We ran DFT (PBE) on fluorite-type SrCl₂ (111) (#225) (8.0-Å-thick slab) and found that its specific surface energy is 0.20 J/m².

We ran MACE-MPA-0 (machine-learned potential) on Au (001) (12.5-Å-thick slab) and found that its specific surface energy is 0.88 J/m². In experiments on Au (Fm-3m), the mean surface energy is 1.4 J/m² (solid-vapor).

We ran PET-MAD-S 1.6 (machine-learned potential) on MnP-type PdGe (010) (3.6-Å-thick slab) and found that its specific surface energy is 0.92 J/m².

We ran DFT (PBE) on the (10-10) surface of AuCoAs2 (P-3m1) (6.7 Å film) and found that its specific surface energy is 0.55 J/m².

When rhombohedral RhPd (10-11) (#166) (9.3-Å-thick slab) is calculated with PET-OMat-S (machine-learned potential), the specific surface energy is 1.76 J/m².

We ran r2SCAN meta-GGA on orthorhombic Ta₂O₅ (010) (#59) (19.7-Å-thick slab) (remark: doubtful: it includes the strain energy of another functional's geometry) and found that its specific surface energy is 0.87 J/m².

When trigonal InGaAlP₃ (11-20) (#156) (4.0-Å-thick slab) is calculated with DFT (PBE), the specific surface energy is 0.54 J/m².

We ran DFT (PBE) on β-FeB (001) (#62) (6.0-Å-thick slab) and found that its specific surface energy is 2.70 J/m².

When trigonal Zn₃SSeTe (11-20) (#156) (4.1-Å-thick slab) is calculated with DFT (PBE), the specific surface energy is 0.18 J/m².

When the (001) surface of KNiS2 (C2/c) (7.6 Å film) is calculated with MACE-MPA-0 (machine-learned potential), the specific surface energy is 0.35 J/m².

We ran PET-MAD-S 1.6 (machine-learned potential) on trigonal PdTeSe (11-20) (#156) (9.7-Å-thick slab) and found that its specific surface energy is 0.65 J/m².

We ran r2SCAN meta-GGA on hexagonal Y₂Sc₂Si₃ (11-20) (#187) (11.8-Å-thick slab) (remark: doubtful: it includes the strain energy of another functional's geometry) and found that its specific surface energy is 1.08 J/m².

We ran PET-MAD-S 1.6 (machine-learned potential) on rocksalt PbSe (110) (17.5-Å-thick slab) and found that its specific surface energy is 0.33 J/m².

We ran DFT (PBE) on the (110) surface of MgO (Fm-3m) (4.5 Å film) (remark: doubtful: it includes the strain energy of another functional's geometry) and found that its specific surface energy is 2.27 J/m². Measurements on MgO (Fm-3m) find a mean surface energy of 1 J/m² (298 K, in vacuum or inert gas).

We ran r2SCAN meta-GGA on B2 RuTi (110) (12.9-Å-thick slab) and found that its specific surface energy is 2.82 J/m².

When the (010) surface of Cd4S3Se (Cm) (6.4 Å film) is calculated with DFT-LDA (remark: doubtful: it includes the strain energy of another functional's geometry), the specific surface energy is 0.47 J/m².

When trigonal GeSiC (11-20) (#156) (8.2-Å-thick slab) is calculated with PET-OMat-S (machine-learned potential), the specific surface energy is 0.91 J/m².

We ran PET-OMat-S (machine-learned potential) on K2NiF4-type Sr₂FeO₄ (001) (6.2-Å-thick slab) and found that its specific surface energy is 0.53 J/m².

We ran rev-vdW-DF2 on orthorhombic CsYHgSe₃ (110) (#63) (8.1-Å-thick slab) (remark: doubtful: it includes the strain energy of another functional's geometry) and found that its specific surface energy is 0.45 J/m².

We ran DFT-LDA on tetragonal In₄GaAs₂Bi₃ (100) (#119) (6.9-Å-thick slab) (remark: doubtful: it includes the strain energy of another functional's geometry) and found that its specific surface energy is 0.48 J/m².

When rhombohedral CdHgSSe (11-20) (#160) (6.4-Å-thick slab) is calculated with revPBE+D3(BJ), the specific surface energy is 0.51 J/m².

We ran PW91 on WC-type MoN (11-20) (8.6-Å-thick slab) (remark: doubtful: it includes the strain energy of another functional's geometry) and found that its specific surface energy is 1.84 J/m².

We ran r2SCAN meta-GGA on orthorhombic Ga₂AlAsSb₂ (010) (#44) (8.6-Å-thick slab) and found that its specific surface energy is 0.60 J/m².

When tetragonal ordered GaP₀.₆As₀.₄ (100) (#119) (5.9-Å-thick slab) is calculated with MACE-MPA-0+D3(BJ) (machine-learned potential), the specific surface energy is 0.93 J/m².